Computed values

crystal & system & functional & remark & activation enthalpy at 298 K (one step, from separated reactants) [kJ/mol] \\
\hline
gas-phase reaction Co(acac)(C2H4)2 + H2 → CoH(C2H4)2 + Hacac & acac: acetylacetonato & CCSD(T)//PBE0-D3(BJ) & not checked against measurements; the saddle lies below the separated products; a ground state's spin is unsure; oxidative addition wasn't searched & 123.6 \\